Task: estimate the hybrid DFT (HSE06) result for the (10-10) face of SrAu2Cu (R-3m) (3.8-Å-thick slab) (remark: doubtful: it includes the strain energy of another functional's geometry).
Answer: surface energy 0.89 J/m²

Task: estimate the DFT (r2SCAN) result for Li substituting for Fe (site 1 of 2) in β-FeSi2 (1 out of 8).
Answer: substitution energy 3.06 eV

Task: estimate the hybrid DFT (HSE06) result for Ga substituting for Sn (next to 8 In and 4 Sn) in In4Sn5 (I4/mmm) (1 out of 15) (remark: doubtful: it includes the strain energy of another functional's geometry).
Answer: substitution energy 0.07 eV

Task: estimate the SevenNet-0 (machine-learned potential) result for Ge substituting for Ga (site 1 of 3) in La2Rh3PdGa4 (C222) (1 out of 12).
Answer: substitution energy -0.06 eV